Calculated properties

When CIN (P4/nmm) is calculated with rVV10, the formation energy per atom is 0.3 eV per atom. When CIN (R3m) is measured, the formation enthalpy is 166.2 kJ/mol (298 K).
We ran WC on orthorhombic CsRbMgI₄ (Cmmm, #65) (remark: doubtful: it includes the strain energy of another functional's geometry) and found that its formation energy per atom is -1.5 eV per atom.
We ran r2SCAN on tetragonal LiAg₂PSe₄ (I4̄, #82) and found that its formation energy per atom is -0.4 eV per atom.
We ran r2SCAN+rVV10 on GeBi2Sb2Te7 (P3m1) and found that its formation energy per atom is -0.2 eV per atom.
We ran LDA on rhombohedral Al₆O (R3̄m, #166) (remark: doubtful: it includes the strain energy of another functional's geometry) and found that its formation energy per atom is -0.5 eV per atom.
When orthorhombic Zr₃VO (Cmcm, #63) (FM spin arrangement) is calculated with LDA (remark: doubtful: it includes the strain energy of another functional's geometry), the formation energy per atom is -1.1 eV per atom.
We ran BLYP+D3(BJ) on orthorhombic Cd₃SSeTe (Imm2, #44) and found that its formation energy per atom is -0.5 eV per atom.
We ran r2SCAN on Ag3GaTe4 (I-42m) and found that its formation energy per atom is -0.1 eV per atom.
When hexagonal Ti₄C₂TeSe (P6̄m2, #187) is calculated with N12, the formation energy per atom is -0.9 eV per atom.
We ran r2SCAN+D3(BJ) on SnGeSeTe3 (Cmc21) and found that its formation energy per atom is -0.1 eV per atom.
When orthorhombic Sc₂O₃ (Pbcn, #60) is calculated with HSE06, the formation energy per atom is -3.7 eV per atom. In experiments on Sc2O3 (cubic, Ia-3), the formation enthalpy is -1909 kJ/mol, or -3.957 eV/atom.
We ran rev-vdW-DF2 on MgO10 (P4/mmm) and found that its formation energy per atom is -0.3 eV per atom.